First-principles data

crystal; symmetry; observed; functional; result
K2LaAcTe4; P2/m; -; r2SCAN+rVV10 shifted to the HSE06 gap; "refractive index at long wavelengths 2.40; electronic permittivity 5.76; refractive index at 589 nm 2.66; birefringence at long wavelengths 0.139; birefringence at 589 nm 0.225; onset of direct absorption at 1 per μm 2.79 eV"
Cs2P2Ti; No. 72; -; r2SCAN+rVV10 shifted to the HSE06 gap; "refractive index at long wavelengths 2.72; electronic permittivity 7.40; refractive index at 589 nm 2.62; birefringence at long wavelengths 1.041; birefringence at 589 nm 0.993; onset of direct absorption at 1 per μm 0.99 eV"
O2V; No. 61; O2V (P21/c): refractive index = 2.51 (at 630 nm), electronic permittivity = 9.7; r2SCAN+U shifted to the HSE06 gap; "refractive index at long wavelengths 2.65; electronic permittivity 7.00; refractive index at 589 nm 3.14; birefringence at long wavelengths 0.330; birefringence at 589 nm 0.535; onset of direct absorption at 1 per μm 2.13 eV"
Mg(VO)2(PO4)2·4H2O; I4/m; -; r2SCAN+U shifted to the HSE06 gap; "refractive index at long wavelengths 1.66; electronic permittivity 2.75; refractive index at 589 nm 1.68; birefringence at long wavelengths 0.126; birefringence at 589 nm 0.130; Abbe number 50"
GeS2; No. 137; GeS2 (amorphous): refractive index = 2.2 (at 589 nm); r2SCAN+rVV10 shifted to the HSE06 gap; "refractive index at long wavelengths 2.41; electronic permittivity 5.83; refractive index at 589 nm 2.54; birefringence at long wavelengths 0.032; birefringence at 589 nm 0.014; onset of direct absorption at 1 per μm 2.59 eV"
Br8CrIn3Na3; No. 12; -; r2SCAN+U+rVV10 shifted to the HSE06 gap; "refractive index at long wavelengths 1.91; electronic permittivity 3.66; refractive index at 589 nm 1.97; birefringence at long wavelengths 0.087; birefringence at 589 nm 0.091; Abbe number 19"
MnAsO4·H2O; No. 15; -; r2SCAN+U shifted to the HSE06 gap; "refractive index at long wavelengths 1.80; electronic permittivity 3.24; refractive index at 589 nm 1.84; birefringence at long wavelengths 0.170; birefringence at 589 nm 0.188; Abbe number 28"
AlTe; No. 160; -; r2SCAN+rVV10 shifted to the HSE06 gap; "refractive index at long wavelengths 2.75; electronic permittivity 7.56; refractive index at 589 nm 3.05; birefringence at long wavelengths 0.170; birefringence at 589 nm 0.186; onset of direct absorption at 1 per μm 2.77 eV"
YAgBi2S5; Cmc21; -; r2SCAN+rVV10 shifted to the HSE06 gap; "refractive index at long wavelengths 2.91; electronic permittivity 8.47; refractive index at 589 nm 3.29; birefringence at long wavelengths 0.145; birefringence at 589 nm 0.152; onset of direct absorption at 1 per μm 2.01 eV"
NbBO4; I-4; -; r2SCAN shifted to the HSE06 gap; "refractive index at long wavelengths 1.68; electronic permittivity 2.82; refractive index at 589 nm 1.71; birefringence at long wavelengths 0.000; birefringence at 589 nm 0.000; Abbe number 34"
Li3PaI2Cl6; C2/m; -; r2SCAN shifted to the HSE06 gap + SOC; "refractive index at long wavelengths 1.93; electronic permittivity 3.73; refractive index at 589 nm 2.10; birefringence at long wavelengths 0.031; birefringence at 589 nm 0.118; onset of direct absorption at 1 per μm 1.87 eV"
Br6LaLi2Tl; No. 146; -; r2SCAN shifted to the HSE06 gap + SOC; "refractive index at long wavelengths 1.90; electronic permittivity 3.62; refractive index at 589 nm 1.95; birefringence at long wavelengths 0.036; birefringence at 589 nm 0.040; Abbe number 28"